Li5Co3O8 (lithium cobalt oxide) [P1, No. 1] was studied in r2SCAN+U, where its electron DOS effective mass equals 21 m₀, its effective density of states for electrons at room temperature equals 2.3e+21 cm^-3, its energy offset of the next same-spin conduction band equals 0.16 eV, its hole effective mass mh* equals 15 m₀, its mdh* equals 16 m₀ and its effective density of states in the valence band at room temperature equals 1.7e+21 cm^-3.

Within DFT-r2SCAN, YFeB2 (yttrium iron boride) [Pnma, No. 62] is found to have an electronic DOS at the Fermi energy of 0.27 per eV per atom.

Within DFT-r2SCAN, CsBe4(BO3)3 [Pnma, No. 62] is found to have an a-axis electron effective mass of 0.56 m₀, an electron effective mass along c of 0.60 m₀ and an effective mass of electrons along the crystallographic b axis of 0.68 m₀.

Within r2SCAN+rVV10, C6H12F6N2OSi [P2_1, No. 4] is found to have an electron DOS effective mass of 16 m₀, an effective density of states for electrons at room temperature of 1.6e+21 cm^-3, an E_CB2 − E_CB1 of 0.00 eV, a hole effective mass mh* of 12 m₀, a mdh* of 12 m₀ and an effective density of states in the valence band at room temperature of 1e+21 cm^-3.

Within DFT-r2SCAN, Nb6WGa [Pm-3] is found to have a shear modulus of elasticity of 75.7 GPa, an elastic modulus of 200 GPa, a Poisson's ratio σ of 0.32, a density of 9.66 g/cm^3, a bulk modulus of elasticity of 190 GPa and a universal anisotropy index (5G_V/GR + KV/KR − 6) of 0.22.

Within DFT-r2SCAN, KGaPH [P3m1] is found to have a ΔHf of -0.50 eV per atom.

Within DFT-r2SCAN, the Mg-Al compound Mg3Al [I4/mmm, No. 139] is found to have a product of resistivity and electron mean free path along the least favourable axis of 9.38 ×10⁻¹⁶ Ω m².

Within DFT-r2SCAN, LaMgSi2 (lanthanum magnesium silicide) [I4_1/amd, No. 141] is found to have an unscreened Drude plasma energy of 3.10 eV, a smallest principal Drude plasma energy ħω_p of 2.07 eV, an energy of the lowest-lying plasmon of 14.45 eV, a solar absorptance of an opaque sample of 46 %, a T_lum (film thickness 10 nm) of 23 % and a spectral width of the hyperbolic regime of 0.00 eV.

Ba2AlSnTe5 (barium aluminum tin telluride) [Cmc2_1, No. 36] was studied in r2SCAN+rVV10, where its mean atoms-in-molecules (AIM) basin volume for Ba equals 28.3 Å³, its mean atoms-in-molecules (AIM) basin volume for Al equals 9.2 Å³, its mean atoms-in-molecules (AIM) basin volume for Sn equals 23.9 Å³ and its mean atoms-in-molecules (AIM) basin volume for Te equals 45.5 Å³.

Within DFT-r2SCAN, the Mn-Ni-Au compound MnNi4Au [F-43m, No. 216] is found to have a bulk elastic modulus of 178 GPa.

BaMo6Se6 (barium molybdenum selenide) [P-6, No. 174] was studied in DFT-r2SCAN, where its mean net atomic charge of Ba from Bader analysis equals 1.46 e, its mean net atomic charge of Mo from Bader analysis equals 0.64 e and its mean net atomic charge of Se from Bader analysis equals -0.89 e.

Within DFT-r2SCAN, the Zr-Cr-Bi compound Zr6CrBi2 [P-62m, No. 189] is found to have a mean Cr spin moment together with the spin it induces in its surroundings of 2.83 μB.